Calculated properties

HSE06 ΔSCF on r²SCAN+rVV10 geometries predicts that a Si atom (in C6H16NSi; bonded to 2 H and N, and to O of the surface) of reacted SiH3(NiPr2) (split into C6H16NSi (on Hf and O) and H (on Hf)) on bare monoclinic HfO2(001) (coverage 0.95 per nm²) (remark: not checked against measurements; the surface is metastable, as it has a lower form; other products may be lower) has a Si 2p3/2 binding energy shift relative to Si bonded to 3 H and N in gas-phase SiH3(NiPr2) of 0.82 eV.